Calculated properties

DFT (r2SCAN) run on SrMg5P4 in P-3m1, (11-20) surface, 4.2 Å film finished: electron affinity = 2.70 eV
DFT (PBEsol) run on C₂Nb₃P₂Ti in P3m1 finished: average DOS within approximately ±0.4 eV of the Fermi level = 0.279 states/eV per atom
hybrid DFT (HSE06) run on CoPd₂ in C2/m, (100) facet, 4.8 Å slab (remark: doubtful) finished: work function = 4.69 eV
DFT (r2SCAN) run on AlO₃Sn in P3̄1m, (112̄0) facet, 7.5 Å slab (remark: doubtful: a missing or small moment may come from starting with too little spin, or none) finished: γ_surf = 0.91 J m-2
PBEsol+SOC run on FeIrRhSc in F4̄3m finished: calculated electronic band gap = 0.00 eV
PET-OMAD-S (machine-learned potential) run on C₃Hf₂Ta₂ in R3m, (112̄0) facet, 8.0 Å slab finished: γ_surf = 3.22 J m-2
PET-OMat-S (machine-learned potential) run on AgAu₂GaSc₄ in R3̄m finished: B0 = 90 GPa
vdW-DF2 run on Cu₄MnS₅ in I4̄, (100) facet, 8.1 Å slab (remark: doubtful: it includes the strain energy of another functional's geometry) finished: γ_surf = 0.85 J m-2